Relaxed structures from a DFT study of these cases:
- F on N's site with added H near the interface of Si3N4 on the polar faces of GaN
- F on N's site near the interface of Si3N4 on the polar faces of GaN

They can include metastable forms and reference structures, such as a clean host or a free molecule. Learned potentials proposed many of the starting structures, and made any amorphous part.

A periodic cell (FGa75H22N145Si50, charge +1), relaxed in r2SCAN:
293
Lattice="11.4786 0 0 -0.4415 11.4701 0 -0.2932 -0.2245 23.9293" pbc="T T T"
H 7.302 10.26 0.035
N 10.169 1.212 0.451
N 0.042 6.611 0.539
N 9.187 4.386 0.684
N 1.697 0.409 0.848
N 7.004 1.946 0.8
N 3.849 2.696 0.841
N 0.774 3.547 0.832
N 6.143 4.962 0.768
N 2.179 8.844 0.823
N 10.55 9.616 0.787
N 4.311 11.077 0.783
N 3.074 5.756 0.852
N 8.313 7.334 0.927
N 5.278 8.064 0.896
N 7.437 10.381 1.028
Ga 8.749 2.478 1.244
Ga 1.802 7.013 1.34
Ga 10.144 7.817 1.336
Ga 9.251 10.95 1.332
Ga 6.54 0.251 1.435
Ga 0.415 1.66 1.35
Ga 5.702 3.153 1.403
Ga 10.958 4.85 1.401
Ga 4.765 6.245 1.405
Ga 0.85 10.16 1.389
Ga 3.383 0.884 1.454
Ga 2.594 4.069 1.455
Ga 7.856 5.542 1.463
Ga 3.928 9.322 1.487
Ga 7.012 8.589 1.567
N 0.369 1.711 3.334
N 8.809 2.473 3.271
N 10.978 4.789 3.317
N 1.72 7.073 3.324
N 10.123 7.807 3.299
N 9.242 10.895 3.327
N 6.544 0.172 3.398
N 3.482 0.924 3.41
N 5.668 3.236 3.369
N 2.584 3.98 3.399
N 7.891 5.527 3.387
N 4.831 6.294 3.377
N 3.922 9.343 3.411
N 0.817 10.094 3.373
N 7.021 8.579 3.475
Ga 7.025 1.971 3.95
Ga 1.69 0.421 3.983
Ga 10.108 1.21 3.98
Ga 3.913 2.713 4.017
Ga 0.819 3.48 3.978
Ga 9.226 4.241 3.967
Ga 6.114 5.008 4.011
Ga 3.04 5.786 3.962
Ga -0.021 6.558 3.967
Ga 8.383 7.309 4.032
Ga 2.134 8.838 4.013
Ga 10.548 9.577 3.996
Ga 7.459 10.398 3.992
Ga 4.355 11.135 4.048
Ga 5.239 8.058 4.051
N 7.024 1.961 5.937
N 0.836 3.458 5.939
N 9.229 4.244 5.927
N 3.049 5.779 5.931
N 0.008 6.484 5.877
N 1.694 0.418 5.971
N 10.109 1.177 5.961
N 3.917 2.719 5.973
N 6.126 5.009 5.959
N 8.383 7.316 5.986
N 5.232 8.076 5.99
N 2.134 8.859 5.97
N 10.541 9.519 5.995
N 7.456 10.381 5.956
N 4.355 11.139 5.999
Ga 7.894 5.528 6.541
Ga 9.244 10.824 6.5
Ga 6.566 0.185 6.594
Ga 3.458 0.946 6.606
Ga 0.397 1.7 6.612
Ga 8.781 2.471 6.563
Ga 5.686 3.223 6.581
Ga 2.595 4.005 6.578
Ga 11.01 4.734 6.56
Ga 4.795 6.278 6.589
Ga 1.736 7.054 6.561
Ga 7.015 8.588 6.56
Ga 3.895 9.353 6.604
Ga 0.8 10.115 6.622
Ga 10.195 7.68 6.738
H 9.05 0.47 8.293
N 8.764 2.51 8.546
N 5.68 3.23 8.539
N 2.603 4.031 8.544
N 11.001 4.733 8.519
N 7.853 5.556 8.489
N 4.776 6.283 8.543
N 1.709 7.097 8.508
N 6.923 8.617 8.513
N 9.086 11.058 8.513
N 6.551 0.189 8.57
N 3.475 0.985 8.568
N 0.447 1.752 8.608
N 3.844 9.373 8.55
N 0.779 10.205 8.62
Ga -0.164 6.655 8.922
Ga 9.206 4.343 9.119
Ga 5.159 8.081 9.137
F 9.557 8.706 9.135
Ga 6.986 1.98 9.208
Ga 3.913 2.768 9.216
Ga 0.882 3.566 9.247
Ga 6.096 5.005 9.165
Ga 2.992 5.818 9.189
Ga 8.141 7.307 9.177
Ga 2.087 8.86 9.228
Ga 7.367 10.342 9.237
Ga 4.315 11.143 9.18
Ga 1.781 0.495 9.307
Ga 10.209 1.53 9.345
Ga 10.612 10.161 9.534
N -0.121 6.714 10.925
N 9.177 4.368 11.042
N 6.117 5 11.114
N 2.975 5.837 11.134
N 8.298 7.373 11.055
N 5.22 8.066 11.073
N 4.27 11.112 11.117
N 10.07 1.297 11.207
N 6.987 1.978 11.168
N 3.888 2.784 11.171
N 0.817 3.575 11.242
N 2.114 8.878 11.181
N 7.431 10.41 11.184
N 1.723 0.472 11.283
N 10.547 9.871 11.446
Ga 10.941 4.944 11.603
Ga 6.461 0.174 11.732
Ga 8.743 2.617 11.732
Ga 7.84 5.628 11.748
Ga 4.767 6.272 11.712
Ga 10.064 7.95 11.697
Ga 6.964 8.602 11.728
Ga 5.653 3.236 11.793
Ga 1.619 7.088 11.764
Ga 3.91 9.3 11.758
Ga 3.5 0.998 11.879
Ga 0.382 1.769 11.909
Ga 2.597 4.092 11.933
Ga 9.081 11.068 11.992
Ga 0.956 10.157 12.092
H 0.242 1.529 13.431
H 3.754 1.138 13.455
N 6.103 0.02 13.56
N 8.934 2.977 13.57
N 10.786 5.233 13.55
N 8.069 5.792 13.649
N 5.004 6.116 13.601
N 9.981 7.844 13.599
N 6.97 8.298 13.6
N 1.38 7.155 13.701
N 4.05 8.694 13.74
N 2.953 4.289 13.799
N 5.578 3.148 13.87
N 9.024 0.015 13.96
H -0.012 4.568 13.955
N 1.574 9.837 13.978
H 6.55 3.398 14.094
Si 9.154 4.601 14.089
Si 8.392 7.441 14.15
H 4.249 9.627 14.135
Si -0.231 6.864 14.25
Si 5.484 7.621 14.203
H 0.443 2.679 14.449
Si 4.555 4.662 14.364
Si 2.377 8.338 14.478
H 9.325 10.992 14.522
Si 5.59 1.346 14.595
Si 6.95 11.192 14.641
Si 8.825 1.748 14.742
N 0.546 3.429 15.136
N 7.25 1.39 15.299
Si 2.172 3.918 15.267
Si 0.889 10.611 15.272
N 1.512 0.818 15.514
N 10.661 10.656 15.683
N 3.365 2.744 15.844
N 9.215 4.351 15.75
N 4.649 0.462 15.907
N 10.1 1.855 15.916
N 5.688 7.654 15.908
N 8.467 7.875 15.852
N 6.581 10.178 15.932
N -0.392 6.804 16
N 4.709 4.837 16.091
Si 10.622 3.478 16.174
N 2.796 8.044 16.162
Si -0.108 0.815 16.298
Si 3.015 1.185 16.284
H 9.05 5.13 16.375
N 1.953 5.267 16.391
Si 7.034 8.592 16.448
Si 9.801 7.592 16.898
Si 4.367 7.928 16.903
N 1.278 10.029 16.901
Si 5.262 10.865 16.93
Si 4.536 3.343 16.985
H 6.426 2.068 17.076
Si 0.5 5.765 17.148
Si 3.443 5.395 17.207
Si -0.375 10.202 17.307
N 4.237 9.577 17.529
N 11.082 4.217 17.614
Si 2.501 9.166 17.608
N 5.689 2.36 17.724
H 6.81 6.042 17.835
N 2.591 1.352 17.93
N 10.294 8.918 17.944
N -0.149 0.32 18.011
N 9.396 6.434 18.082
N 4.058 6.7 18.102
N 6.85 0.118 18.176
N 3.489 4.001 18.197
N 7.083 8.765 18.156
H 2.056 0.606 18.348
N 0.603 6.754 18.582
H 8.728 2.143 18.695
Si 7.926 5.987 18.793
Si 2.671 2.728 18.941
Si 7.369 10.358 18.887
N 9.647 2.206 19.125
Si 10.065 3.885 19.053
Si 5.908 1.271 19.158
N 8.357 4.422 19.332
N 2.106 8.845 19.338
Si 10.359 0.683 19.429
Si 10.566 6.51 19.37
N 8.977 10.67 19.508
Si 6.502 8.119 19.723
Si 10.107 9.292 19.652
Si 4.276 6.271 19.828
Si 1.604 7.263 19.942
N 4.977 -0.075 19.953
N 1.296 3.019 19.967
N 3.817 2.292 20.12
N 10.932 4.977 20.075
N 5.427 4.895 20.168
N 7.499 6.853 20.247
N 2.563 5.853 20.269
N 9.896 7.764 20.319
N 4.894 7.917 20.274
N 6.641 9.747 20.322
N 6.404 2.468 20.37
Si 7.118 4.033 20.435
N 2.144 0.31 20.506
Si 1.127 4.647 20.612
N -0.029 9.881 20.603
Si 1.717 10.056 20.588
Si 3.777 0.731 20.798
Si 4.899 3.361 20.759
Si 4.78 9.726 20.808
N 10.991 0.925 21.14
Si 1.133 1.587 21.055
H -0.387 10.696 21.119
Si 8.693 7.363 21.474
H 0.162 8.223 21.524
N 0.704 7.359 21.561
N 3.136 9.865 21.681
Si 7.258 10.085 21.922
N 8.364 0.275 22.153
N 7.367 4.292 22.174
N 0.777 4.817 22.321
N 8.204 8.737 22.327
N 4.522 3.625 22.418
N 9.548 6.015 22.364
N 5.53 10.134 22.409
H 7.564 0.817 22.502
N 4.082 0.926 22.474
Si 9.807 1.244 22.502
N 1.682 2.286 22.538
N 10.126 3.019 22.524
H 5.5 6.109 22.574
Si -0.161 6.225 22.645
Si 8.972 4.383 22.835
Si 5.794 4.71 22.946
Si 3.435 2.392 23.047
Si 0.388 3.338 23.039
Si 4.052 10.814 22.96
H 1.943 8.634 23.73
H 10.184 9.386 23.694
H 7.957 7.261 23.845
H 5.03 7.9 23.806

A periodic cell (FGa75H22N145Si50, charge +1), relaxed in r2SCAN:
293
Lattice="11.4786 0 0 -0.4415 11.4701 0 -0.2932 -0.2245 23.9293" pbc="T T T"
H 7.22 10.313 0.011
N 10.157 1.237 0.429
N 0.031 6.632 0.538
N 9.184 4.409 0.679
N 1.688 0.438 0.831
N 6.988 1.977 0.777
N 3.836 2.721 0.83
N 0.76 3.573 0.827
N 6.131 4.989 0.757
N 2.17 8.861 0.812
N 10.538 9.64 0.762
N 4.302 11.098 0.772
N 3.059 5.781 0.854
N 8.304 7.358 0.912
N 5.264 8.082 0.871
N 7.411 10.411 0.997
Ga 8.732 2.509 1.223
Ga 0.403 1.688 1.328
Ga 1.785 7.033 1.34
Ga 10.133 7.843 1.32
Ga 9.228 10.979 1.282
Ga 6.523 0.287 1.422
Ga 3.377 0.909 1.432
Ga 5.688 3.181 1.391
Ga 2.582 4.091 1.448
Ga 10.949 4.88 1.405
Ga 7.844 5.565 1.445
Ga 4.753 6.268 1.396
Ga 0.842 10.186 1.353
Ga 6.996 8.617 1.53
Ga 3.922 9.344 1.467
N 8.787 2.524 3.242
N 0.358 1.76 3.303
N 10.965 4.844 3.329
N 1.692 7.094 3.331
N 10.105 7.857 3.29
N 0.819 10.133 3.34
N 9.216 10.95 3.273
N 6.525 0.214 3.375
N 3.48 0.961 3.383
N 5.654 3.273 3.356
N 2.571 4.013 3.395
N 7.874 5.563 3.371
N 4.814 6.328 3.372
N 7.001 8.614 3.438
N 3.919 9.374 3.388
Ga 1.685 0.475 3.933
Ga 10.09 1.266 3.931
Ga 7.01 2.007 3.936
Ga 10.53 9.656 3.924
Ga 7.437 10.436 3.95
Ga 3.902 2.745 4.008
Ga 0.804 3.523 3.973
Ga 9.207 4.279 3.96
Ga 6.1 5.04 4.002
Ga 3.026 5.815 3.96
Ga -0.052 6.615 3.986
Ga 8.353 7.347 3.989
Ga 5.231 8.092 4.039
Ga 2.135 8.864 3.973
Ga 4.342 11.169 4.033
N 1.698 0.5 5.907
N 10.094 1.277 5.888
N 7.006 1.997 5.914
N 0.81 3.529 5.936
N 9.211 4.294 5.919
N 3.023 5.819 5.934
N -0.063 6.596 5.946
N 8.349 7.358 5.948
N 2.156 8.874 5.921
N 10.532 9.676 5.912
N 7.42 10.421 5.898
N 3.904 2.76 5.963
N 6.114 5.045 5.951
N 5.236 8.106 5.982
N 4.338 11.171 5.983
Ga 7.879 5.563 6.538
Ga 0.878 10.188 6.493
Ga 9.16 10.987 6.463
Ga 6.552 0.22 6.583
Ga 3.451 0.985 6.601
Ga 0.377 1.748 6.586
Ga 8.757 2.512 6.563
Ga 5.674 3.253 6.573
Ga 2.578 4.037 6.579
Ga 10.977 4.797 6.558
Ga 4.784 6.312 6.583
Ga 1.72 7.101 6.562
Ga 10.103 7.861 6.592
Ga 7.009 8.643 6.551
Ga 3.904 9.382 6.595
N 9.18 10.939 8.401
N 8.764 2.494 8.52
N 5.664 3.236 8.527
N 2.573 4.034 8.541
N 10.98 4.809 8.521
N 7.879 5.564 8.486
N 4.787 6.303 8.536
N 1.713 7.114 8.517
N 7.011 8.645 8.511
N 3.882 9.366 8.54
Ga 10.501 9.55 8.516
N 0.828 10.144 8.474
N 6.556 0.189 8.551
N 3.433 0.964 8.56
N 0.382 1.733 8.565
Ga 9.2 4.288 9.126
Ga 0.004 6.558 9.137
Ga 5.215 8.1 9.14
Ga 10.091 1.199 9.166
Ga 6.993 1.978 9.177
Ga 3.888 2.751 9.202
Ga 0.839 3.509 9.227
Ga 6.103 5.007 9.153
Ga 3.018 5.806 9.196
Ga 8.195 7.313 9.177
Ga 2.116 8.891 9.225
Ga 7.481 10.419 9.198
Ga 4.322 11.152 9.169
Ga 1.682 0.429 9.255
F 10.052 9.179 10.227
N 9.194 4.337 11.043
N -0.093 6.694 11.035
N 10.067 1.22 11.108
N 6.993 1.967 11.144
N 6.13 4.99 11.096
N 2.988 5.831 11.139
N 8.354 7.358 11.055
N 5.25 8.063 11.071
N 4.289 11.103 11.105
N 1.715 0.432 11.227
N 3.889 2.776 11.153
N 0.82 3.551 11.21
N 2.114 8.884 11.189
N 7.476 10.411 11.177
Ga 10.949 4.888 11.642
Ga 6.486 0.162 11.724
Ga 8.778 2.552 11.688
Ga 7.859 5.601 11.735
Ga 4.791 6.263 11.706
Ga 7.007 8.603 11.721
Ga 3.489 0.982 11.838
Ga 0.353 1.718 11.825
Ga 5.661 3.219 11.771
Ga 1.665 7.093 11.822
Ga 10.099 7.972 11.809
Ga 3.931 9.296 11.754
Ga 2.595 4.068 11.921
Ga 9.122 11.066 12.026
Ga 1.007 10.187 12.169
N 10.59 9.887 12.429
H 3.694 1.111 13.418
H 0.23 1.551 13.364
H 10.531 9.703 13.43
N 8.947 2.918 13.543
N 6.099 0.027 13.558
N 10.811 5.147 13.575
N 8.042 5.704 13.646
N 5.001 6.093 13.595
N 6.992 8.236 13.592
N 1.389 7.146 13.742
N 9.964 7.666 13.685
N 4.075 8.663 13.742
N 2.94 4.271 13.796
N 5.567 3.135 13.853
N 8.989 0.028 14.002
H -0.012 4.455 13.972
N 1.687 9.838 14.039
H 6.538 3.39 14.074
Si 9.153 4.532 14.078
H 4.269 9.6 14.132
Si 8.372 7.339 14.185
Si 5.495 7.593 14.199
Si -0.208 6.768 14.299
Si 4.548 4.642 14.354
H 0.461 2.627 14.477
Si 2.411 8.32 14.512
H 9.29 11 14.542
Si 5.586 1.348 14.601
Si 6.931 11.2 14.659
Si 8.813 1.728 14.753
N 0.559 3.375 15.168
N 7.227 1.399 15.322
Si 2.178 3.892 15.274
Si 0.943 10.593 15.303
N 1.522 0.802 15.522
N 9.216 4.298 15.745
N 10.697 10.614 15.679
N 3.383 2.728 15.842
N 4.649 0.446 15.915
N 10.096 1.82 15.926
N 5.693 7.635 15.907
N 8.455 7.819 15.876
N 6.578 10.161 15.934
N -0.38 6.749 16.038
N 4.71 4.826 16.084
Si 10.626 3.439 16.191
N 2.811 8.012 16.191
Si -0.104 0.782 16.289
Si 3.024 1.173 16.292
H 9.021 5.077 16.361
N 1.955 5.239 16.402
Si 7.035 8.574 16.452
Si 9.805 7.555 16.908
Si 4.384 7.908 16.916
N 1.302 10.019 16.936
Si 5.263 10.851 16.935
Si 4.546 3.335 16.987
H 6.425 2.051 17.073
Si 3.451 5.385 17.205
Si 0.507 5.725 17.178
Si -0.359 10.174 17.312
N 4.252 9.558 17.543
N 11.079 4.188 17.63
Si 2.52 9.144 17.63
N 5.698 2.352 17.729
H 6.814 6.029 17.844
N 2.589 1.349 17.934
N 10.301 8.892 17.943
N -0.15 0.295 18.006
N 9.4 6.411 18.102
N 4.075 6.68 18.113
N 6.854 0.107 18.178
N 3.499 3.993 18.198
N 7.082 8.754 18.16
H 2.041 0.608 18.343
N 0.611 6.729 18.605
H 8.741 2.124 18.654
Si 7.927 5.973 18.805
Si 2.671 2.726 18.94
Si 7.371 10.346 18.886
N 9.64 2.187 19.126
Si 10.061 3.868 19.066
Si 5.916 1.262 19.158
N 8.356 4.407 19.343
Si 10.359 0.667 19.421
Si 10.569 6.494 19.385
N 2.116 8.829 19.355
N 8.979 10.653 19.507
Si 10.11 9.279 19.648
Si 6.502 8.111 19.727
Si 4.282 6.261 19.836
N 4.975 -0.078 19.953
N 1.297 3.017 19.966
Si 1.611 7.252 19.959
N 3.811 2.292 20.124
N 10.928 4.961 20.088
N 5.434 4.887 20.171
N 2.571 5.844 20.283
N 7.5 6.849 20.255
N 9.903 7.756 20.326
N 4.896 7.909 20.284
N 6.638 9.742 20.322
N 6.401 2.457 20.379
Si 7.116 4.02 20.441
N 2.141 0.307 20.509
Si 1.128 4.642 20.616
N -0.027 9.877 20.598
Si 1.718 10.052 20.591
Si 3.774 0.732 20.794
Si 4.897 3.355 20.758
Si 4.781 9.724 20.808
N 10.988 0.925 21.134
Si 1.129 1.587 21.053
H -0.388 10.691 21.112
Si 8.694 7.365 21.474
H 0.169 8.227 21.526
N 0.709 7.362 21.571
N 3.138 9.868 21.684
Si 7.262 10.088 21.917
N 8.362 0.281 22.137
N 7.363 4.295 22.176
N 0.778 4.827 22.325
N 8.208 8.741 22.325
N 4.515 3.636 22.413
N 9.547 6.022 22.365
N 5.532 10.142 22.408
H 7.556 0.828 22.464
N 4.076 0.937 22.47
Si 9.8 1.257 22.485
N 1.672 2.294 22.536
N 10.119 3.032 22.512
H 5.496 6.123 22.556
Si -0.162 6.232 22.645
Si 8.969 4.394 22.83
Si 5.786 4.724 22.934
Si 3.426 2.405 23.038
Si 0.378 3.349 23.034
Si 4.051 10.826 22.952
H 1.938 8.632 23.719
H 10.17 9.396 23.669
H 7.956 7.286 23.83
H 5.007 7.909 23.78

A periodic cell (FGa75H22N145Si50, charge +1), relaxed in r2SCAN:
293
Lattice="11.4786 0 0 -0.4415 11.4701 0 -0.2932 -0.2245 23.9293" pbc="T T T"
H 7.319 10.252 0.042
N 10.18 1.219 0.449
N 0.054 6.619 0.538
N 9.197 4.392 0.682
N 7.014 1.953 0.8
N 3.857 2.7 0.842
N 0.784 3.554 0.831
N 6.154 4.969 0.766
N 3.089 5.763 0.85
N 2.194 8.853 0.828
N 10.565 9.626 0.784
N 4.322 11.082 0.788
N 1.708 0.415 0.852
N 8.327 7.346 0.936
N 5.298 8.073 0.911
N 7.451 10.387 1.033
Ga 8.76 2.485 1.245
Ga 1.816 7.02 1.335
Ga 10.161 7.83 1.337
Ga 9.268 10.959 1.331
Ga 6.553 0.257 1.435
Ga 0.427 1.667 1.352
Ga 5.711 3.159 1.401
Ga 10.967 4.858 1.399
Ga 4.779 6.252 1.405
Ga 0.862 10.168 1.397
Ga 3.394 0.89 1.458
Ga 2.604 4.077 1.453
Ga 7.867 5.55 1.457
Ga 3.942 9.329 1.494
Ga 7.031 8.6 1.588
N 0.384 1.721 3.334
N 8.821 2.483 3.269
N 10.99 4.8 3.312
N 1.742 7.081 3.32
N 10.149 7.825 3.3
N 9.264 10.913 3.319
N 6.56 0.182 3.399
N 3.496 0.93 3.413
N 5.678 3.247 3.367
N 2.597 3.99 3.398
N 7.904 5.536 3.384
N 4.848 6.306 3.381
N 3.94 9.351 3.42
N 0.83 10.102 3.38
N 7.048 8.595 3.502
Ga 7.037 1.983 3.947
Ga 1.702 0.43 3.988
Ga 10.123 1.223 3.99
Ga 3.923 2.72 4.017
Ga 0.83 3.49 3.978
Ga 9.24 4.248 3.965
Ga 6.129 5.015 4.009
Ga 3.056 5.792 3.962
Ga 0.001 6.566 3.961
Ga 8.421 7.308 4.018
Ga 2.147 8.845 4.013
Ga 10.556 9.601 4.017
Ga 7.495 10.432 3.996
Ga 5.256 8.067 4.051
Ga 4.372 11.145 4.053
N 7.027 1.976 5.928
N 0.846 3.472 5.935
N 9.238 4.259 5.923
N 3.076 5.784 5.933
N 0.039 6.49 5.865
N 1.705 0.425 5.972
N 10.12 1.211 5.959
N 3.924 2.722 5.973
N 6.142 5.019 5.96
N 8.441 7.311 5.983
N 5.28 8.088 6.006
N 2.154 8.861 5.973
N 10.539 9.56 6.007
N 7.497 10.422 5.962
N 4.371 11.143 6.008
Ga 7.108 8.604 6.43
Ga 7.91 5.535 6.536
Ga 6.585 0.206 6.596
Ga 3.464 0.948 6.611
Ga 0.407 1.715 6.621
Ga 8.783 2.485 6.573
Ga 5.689 3.229 6.577
Ga 2.6 4.007 6.578
Ga 11.018 4.747 6.556
Ga 4.817 6.286 6.587
Ga 1.76 7.054 6.562
Ga 3.91 9.357 6.595
Ga 0.811 10.122 6.625
Ga 9.265 10.899 6.622
Ga 10.258 7.712 6.74
H 6.015 9.168 8.192
N 8.728 2.568 8.53
N 5.654 3.231 8.535
N 2.579 4.005 8.543
N 10.997 4.753 8.513
N 7.829 5.592 8.487
N 1.746 7.088 8.511
N 6.919 8.779 8.474
N 6.55 0.206 8.571
N 3.461 0.964 8.574
N 0.409 1.743 8.602
N 4.769 6.253 8.55
N 3.876 9.36 8.559
N 0.795 10.168 8.618
N 9.225 11.076 8.582
Ga -0.144 6.671 8.904
Ga 9.206 4.353 9.118
F 9.424 8.587 9.066
Ga 10.083 1.371 9.203
Ga 6.985 2.002 9.191
Ga 3.891 2.75 9.218
Ga 0.837 3.53 9.239
Ga 6.09 4.979 9.178
Ga 2.962 5.768 9.2
Ga 8.027 7.308 9.216
Ga 2.081 8.857 9.231
Ga 7.512 10.528 9.249
Ga 4.32 11.152 9.2
Ga 1.737 0.485 9.295
Ga 4.968 7.971 9.281
Ga 10.582 10.062 9.476
N -0.131 6.714 10.917
N 9.159 4.384 11.041
N 10.045 1.292 11.146
N 6.098 4.993 11.123
N 2.964 5.825 11.143
N 8.242 7.381 11.069
N 5.197 8.056 11.138
N 4.264 11.109 11.131
N 6.977 1.985 11.158
N 3.872 2.775 11.173
N 0.802 3.572 11.235
N 2.118 8.869 11.184
N 7.429 10.428 11.19
N 1.701 0.459 11.274
N 10.536 9.829 11.411
Ga 10.931 4.941 11.592
Ga 6.457 0.19 11.737
Ga 8.754 2.609 11.704
Ga 10.046 7.938 11.693
Ga 5.638 3.22 11.796
Ga 7.818 5.621 11.762
Ga 4.745 6.24 11.754
Ga 1.605 7.083 11.766
Ga 6.952 8.637 11.751
Ga 3.887 9.321 11.808
Ga 3.47 0.991 11.882
Ga 0.336 1.758 11.862
Ga 2.575 4.073 11.937
Ga 9.099 11.078 11.967
Ga 0.929 10.144 12.071
H 0.202 1.531 13.394
H 3.724 1.124 13.454
N 10.776 5.229 13.543
N 6.1 0.017 13.563
N 8.926 2.972 13.554
N 4.997 6.109 13.626
N 9.966 7.832 13.595
N 6.958 8.299 13.613
N 8.056 5.788 13.656
N 1.371 7.147 13.703
N 2.949 4.282 13.801
N 4.04 8.695 13.762
N 5.572 3.14 13.874
H -0.021 4.563 13.944
N 9.024 0.012 13.955
N 1.56 9.828 13.972
H 6.546 3.39 14.089
Si 9.145 4.593 14.082
Si -0.242 6.856 14.247
Si 8.382 7.436 14.156
Si 5.477 7.619 14.219
H 4.237 9.621 14.174
H 0.437 2.677 14.44
Si 4.549 4.648 14.377
Si 2.36 8.333 14.486
H 9.324 10.991 14.516
Si 5.595 1.342 14.603
Si 6.952 11.189 14.64
Si 8.826 1.744 14.728
N 0.54 3.425 15.13
N 7.253 1.387 15.299
Si 2.166 3.912 15.268
Si 0.884 10.61 15.266
N 1.509 0.817 15.509
N 9.21 4.346 15.744
N 10.657 10.655 15.68
N 3.361 2.742 15.848
N 4.648 0.461 15.91
N 10.096 1.853 15.91
N 5.684 7.652 15.92
N 8.463 7.872 15.855
N 6.579 10.177 15.933
N -0.397 6.801 15.998
N 4.708 4.83 16.1
Si 10.617 3.476 16.169
N 2.788 8.041 16.168
Si -0.112 0.815 16.293
Si 3.011 1.181 16.284
H 9.04 5.126 16.366
N 1.95 5.262 16.392
Si 7.031 8.592 16.453
Si 9.799 7.59 16.899
Si 4.36 7.925 16.911
N 1.276 10.03 16.898
Si 5.261 10.864 16.933
Si 4.531 3.338 16.992
H 6.425 2.068 17.081
Si 0.497 5.762 17.146
Si 3.439 5.39 17.212
Si -0.378 10.202 17.304
N 4.233 9.576 17.529
N 11.078 4.215 17.61
Si 2.496 9.168 17.609
N 5.687 2.357 17.728
H 6.808 6.044 17.839
N 2.589 1.348 17.931
N 10.293 8.918 17.943
N -0.151 0.32 18.008
N 9.395 6.433 18.084
N 4.053 6.696 18.106
N 6.85 0.116 18.178
N 3.485 3.997 18.203
N 7.083 8.765 18.16
H 2.051 0.603 18.348
N 0.602 6.753 18.581
H 8.731 2.141 18.687
Si 7.925 5.987 18.795
Si 2.669 2.723 18.945
Si 7.37 10.358 18.89
N 9.646 2.205 19.126
Si 10.064 3.884 19.051
Si 5.909 1.268 19.161
N 8.356 4.421 19.332
N 2.105 8.846 19.339
Si 10.36 0.683 19.428
Si 10.566 6.51 19.37
N 8.978 10.67 19.51
Si 6.504 8.118 19.727
Si 10.108 9.293 19.652
Si 4.276 6.269 19.831
Si 1.604 7.262 19.941
N 4.978 -0.077 19.957
N 1.295 3.018 19.968
N 3.817 2.29 20.124
N 10.932 4.976 20.073
N 5.428 4.894 20.169
N 2.562 5.852 20.269
N 7.5 6.853 20.251
N 9.897 7.765 20.32
N 4.895 7.916 20.276
N 6.643 9.747 20.326
N 6.405 2.466 20.372
Si 7.12 4.031 20.436
N 2.145 0.31 20.509
Si 1.127 4.646 20.611
N -0.028 9.882 20.603
Si 1.718 10.055 20.591
Si 3.778 0.729 20.802
Si 4.899 3.36 20.759
Si 4.781 9.725 20.811
N 10.993 0.926 21.14
Si 1.134 1.587 21.057
H -0.387 10.697 21.118
Si 8.696 7.363 21.476
H 0.164 8.224 21.522
N 0.706 7.361 21.559
N 3.138 9.865 21.684
Si 7.261 10.086 21.926
N 8.368 0.275 22.158
N 7.372 4.294 22.173
N 0.78 4.819 22.32
N 8.205 8.735 22.331
N 4.527 3.626 22.419
N 9.553 6.018 22.366
N 5.533 10.132 22.413
H 7.569 0.817 22.51
N 4.085 0.926 22.477
Si 9.811 1.247 22.503
N 1.686 2.288 22.539
N 10.131 3.022 22.523
H 5.502 6.112 22.572
Si -0.155 6.228 22.644
Si 8.978 4.385 22.834
Si 5.798 4.713 22.944
Si 3.439 2.393 23.049
Si 0.393 3.341 23.039
Si 4.056 10.815 22.964
H 1.959 8.65 23.735
H 10.207 9.397 23.692
H 5.06 7.916 23.821
H 7.966 7.286 23.856
